{"compound": "PtTaSi", "space_group": "Pnma, no. 62", "method": "r²SCAN", "average Bader charge of Ta [e]": 1.28, "average Bader charge of Pt [e]": -1.64, "average Bader charge of Si [e]": 0.35}